DFT results

Q: What does vdW-DF give for KSrGeO$_{3}$F [P$\bar{6}$m2, hexagonal]?
A: The electron effective mass m* is 0.57 m0.

Q: What does r2SCAN give for Ag$_{2}$SiS$_{3}$ [P2$_{1}$/c, monoclinic] (+3% biaxial strain in the (001) plane, other dimensions held)?
A: The electron effective mass m* is 0.27 m0.

Q: What does GFN1-xTB (tight binding) give for Ge3SiC4 [P-6m2] (-2% uniaxial strain along [11-20]) (remark: doubtful: it relaxed to a cell whose proportions differ from the given one's by over 8%)?
A: The electron effective mass m* is 0.59 m0.

Task: estimate the r2SCAN result for In3Al3As4P2 [Cm] (at 0.5 GPa).
Answer: electron effective mass m* 0.14 m0

Task: estimate the rVV10 result for C10H16N2S2 [P-1] (at 1 GPa) (remark: doubtful: two programs disagree under rVV10).
Answer: electron effective mass m* 2.39 m0

Q: What does LAK give for MgGa$_{2}$S$_{4}$ [R3m, rhombohedral]?
A: The electron effective mass m* is 0.18 m0.

Task: estimate the r2SCAN result for LaNa$_{2}$BiS$_{4}$ [P2/m, monoclinic] (remark: doubtful).
Answer: electron effective mass m* 0.41 m0

Q: What does HSE06 give for Ca2Pd2TeSeO12 [C2]?
A: The electron effective mass m* is 2.60 m0.

Q: What does OFR2 give for Be$_{2}$Cd$_{3}$SSe$_{4}$ [I$\bar{4}$m2, tetragonal] (+1.5% biaxial strain in the (001) plane)?
A: The electron effective mass m* is 0.14 m0.

Q: What does PBEsol give for Ba$_{4}$Al$_{6}$O$_{12}$Se [I$\bar{4}$3m, cubic]?
A: The electron effective mass m* is 0.40 m0.

Q: What does r2SCAN give for YbSbO4 [I41/amd]?
A: The electron effective mass m* is 0.38 m0.

Task: estimate the r2SCAN result for Cs$_{4}$RbCuO$_{2}$Se [P4/mmm, tetragonal].
Answer: electron effective mass m* 0.53 m0

Task: estimate the r2SCAN result for SrAl2O4 [P21].
Answer: electron effective mass m* 0.43 m0

Q: What does r²SCAN+D3(BJ) give for W$_{2}$Mo$_{2}$S$_{2}$Te$_{5}$Se [Cm, monoclinic]?
A: The electron effective mass m* is 0.66 m0.

Q: What does HSE06 give for CdZnPbSe4 [I-4] (on the lattice of CdZnSnSe4)?
A: The electron effective mass m* is 0.13 m0.

Q: What does rVV10 give for C$_{10}$HgMn$_{2}$O$_{10}$ [P$\bar{1}$, triclinic] (at 1.5 GPa) (remark: doubtful)?
A: The electron effective mass m* is 3.31 m0.

Task: estimate the LDA result for AgCdSbS$_{4}$ [I$\bar{4}$, tetragonal].
Answer: electron effective mass m* 0.18 m0

Task: estimate the r²SCAN+D4 result for CSe$_{2}$ [P4$_{2}$/mnm, tetragonal] (at 1 GPa) (remark: doubtful).
Answer: electron effective mass m* 0.82 m0

Task: estimate the HSE06 result for KRb3Li4Te4 [I4mm] (under biaxial strain of -1% in the (001) plane).
Answer: electron effective mass m* 0.25 m0

Q: What does r²SCAN+rVV10 give for HgZn6S7 [R3m]?
A: The electron effective mass m* is 0.19 m0.

Task: estimate the optB88-vdW result for gamma-GaSe [R3m, rhombohedral] (+1% uniaxial strain along [11-20]).
Answer: electron effective mass m* 0.12 m0
Experimentally, unstrained GaSe (phase not stated) has an electron mass of 1.6 m_e (along c, indirect-gap conduction band minimum).

Q: What does MS2 give for GeH$_{2}$I$_{2}$ [C2/m, monoclinic]?
A: The electron effective mass m* is 0.35 m0.

Q: What does SCAN+rVV10 give for C$_{10}$H$_{10}$Cl$_{2}$HgN$_{6}$O$_{2}$ [P$\bar{1}$, triclinic] (remark: doubtful)?
A: The electron effective mass m* is 5.55 m0.

Task: estimate the optPBE-vdW result for LaAuSe$_{2}$ [Pc, monoclinic].
Answer: electron effective mass m* 0.76 m0